Simulation summary

DFT (r2SCAN) gives a Ga atom (with a share of the trapped electrons; neighbours O at 1.87, 1.88 and 1.92 Å; nearest metal Zn at 2.39 Å; 3.56 Å from the defect) at an O vacancy holding one H (charge -1; as H on metal; the missing O was bonded to 1 In and 3 Zn; nearest metals Zn at 2.0 Å, Zn at 2.2 Å, In at 2.2 Å, Zn at 2.4 Å and Zn at 3.2 Å) in amorphous In-Ga-Zn-O (In:Ga:Zn = 2:1:3) (remark: a learned potential made the glass; it may ionize in a larger cell; metals trap two of the electrons, and in HSE06 such forms are almost never as stable as charge +1) a sphere-projected s population difference for the same atom (defective minus defect-free) of 0.11.
r2SCAN+rVV10 predicts that Sc single atom + V_S(top) in free-standing 1T-PtS₂ monolayer (at the site of strongest binding) (remark: at its deepest site the atom has taken the place of one Pt, which it pushed off; a lower state that displaces an atom of the sheet isn't counted) has a z coordinate relative to the sheet's mid-plane of 0.66 Å, a Bader effective charge of Sc, positive for electron loss of 1.79 e, a Hirshfeld spin population of Sc, N↑ − N↓ of 0.01 μB, a spin moment of the whole cell (N↑ − N↓) of 1 μB, a shortest scandium–platinum distance of 2.45 Å and a shortest scandium–sulfur distance of 2.52 Å.
DFT (r2SCAN) gives Zr dopant at the coincident-lattice interphase boundary between Ru(0001) and body-centred cubic Ta(110) (interfacial solute density of one atom per 0.76 nm², 6:5 surface cells in coincidence at 19.5°, tantalum layer strained by 0.2% and -1.8%) (remark: this method missed its lab check; an idealized interface, with no sites tried inside the Ta; the conductor would break within itself first) an effect of solute on work of separation, per solute atom, Rice-Wang (positive = cohesion-enhancing, negative = embrittling), Ru-side fracture surface carrying the solute of -1.12 eV and a ΔW_sep (solute on the Ru fracture surface) of -0.24 J m-2.
HSE06 ΔSCF on r2SCAN+rVV10 geometries gives an N atom (in C8H24N4Ta; bonded to 2 C and Ta, and to Zn of the surface) of the adsorbed product of the step O-H* + Ta(NMe2)5 → O-Ta(NMe2)4* + HNMe2 on hydroxyl-covered wurtzite-type ZnO(0001) bearing 5.6 bridge-bonded OH groups per square nanometer (adsorption density 0.92 nm⁻²) (remark: its lab check passed, but had no case like this; the slab has an unscreened polarization field; the slab's own field lowers the top's lines by roughly 0.2 eV against the substrate's; the product may have lower forms) a N 1s binding energy (referenced to the vacuum level of the adsorbate-free surface, calibrated to one measured line) of 400.92 eV.
LAK on r2SCAN geometries predicts that an O atom (bonded to 3 In; 1.49 Å from the defect) at interstitial H (charge +1; as a hydroxyl; nearest metals Ga at 2.3 Å, In at 2.6 Å, In at 2.7 Å, In at 2.9 Å and In at 2.9 Å) in amorphous In-Ga-Zn-O (In:Ga:Zn = 2:3:1) (remark: such values missed their lab check; a learned potential made the glass) has a nuclear quadrupole coupling constant C_Q of ¹⁷O of -4.09 MHz.
hybrid DFT (HSE06) predicts that the point defect Rh(Ge) in α-quartz germanium dioxide (space group P3₁21) (atoms exchanged with reservoirs of the pure elements) (remark: not converged with the cell's size; a hybrid suits this metal reservoir poorly; not checked against measurements) has an energy of formation for net charge +4 with the electron chemical potential at the VBM of 1.48 eV.
DFT-PBEsol gives Ga(Y)-V(Y) in cubic yttrium oxide (space group Ia3̄) (in the lowest-lying minimum on its diffusion path) (remark: a rival form or path lies close; not checked against measurements) a relaxation volume of the defect with charge -3, electron chemical potential at the VBM of 6.8 Å³ and a relaxation volume for q = -3, E_F at the CBM of -5.4 Å³.
r2SCAN+rVV10 predicts that the reaction Si-O + HBr → Si-Br + H-O of one molecule with one Si-O bond in amorphous SiO₂ structure of typical density obtained via bond-switching moves (one site chosen for a low-lying TS, d(Si–O) = 1.62 Å, ∠Si–O–Si = 122°, 4 O on the attacked Si, 2 Si on the leaving O) (remark: barely checked against measurements; the glass is a bond-switching model; probably about 0.2 eV too low, to judge by coupled cluster on molecules; the attacked bond doesn't fully break) has a relative TS energy ΔE_TS (w.r.t. the gas-phase reactant and guest-free glass) of 0.58 eV and a reaction barrier measured from the molecule's most stable state beside the bond of 0.44 eV.
r2SCAN on HSE06 geometries predicts that Mg on Zr's site next to a vacancy of O in monoclinic ZrO2 (space group P21/c) (charge +1, spin 1/2, on the O site with 3 Zr at a mean 2.09 Å, about C1 symmetry) (remark: this charge is never the stable one) has a sum of Mg atomic spin populations of 0.00 electrons, a sum of O atomic spin populations of 1.03 electrons and a sum of Zr atomic spin populations of -0.03 electrons.
DFT (r2SCAN) predicts that h-BN-like GaN with 25% Nd substitution on the cation sublattice, layers constrained to be planar (cell and ions relaxed to zero stress, single Ga₃₆Nd₁₂N₄₈ SQS cell) (remark: not checked against measurements) has an energy relative to the wurtzite phase of 365.2 meV per formula unit.
r2SCAN on HSE06 geometries predicts that Sc(Hf)-Ta(Hf) in polar orthorhombic hafnium oxide (space group Pca2₁) (charge -1, spin 1/2, about C1 symmetry, nucleus: Hf with 7 O at 2.03 to 2.26 Å, 3.41 Å from the atom with the most spin) (remark: the electron may be partly the host's own) has a Voronoi atomic spin population ρ of 0.009 electrons.
PBEsol (partly with r2SCAN force constants) + T-matrix and Boltzmann transport predicts that the point defect Mo(Al) in zincblende aluminum antimonide (q = +1, S = 2/2, without phonon–carrier scattering, n_def = 1×10²⁰ cm⁻³) (remark: the same calculation in r2SCAN missed its lab check on dopants that give free carriers; the defect's scattering is probably a little low; leaves out scattering by the defect's spin or reorientation) has a lattice thermal conductivity at 300 K with defect scattering from force-constant changes only of 25.4 W/(m K).